First-principles data

* Ba4NiAu in C2/m: LDA D(E) averaged from about 0.2 eV below to about 0.2 eV above EF 0.637 states/eV per atom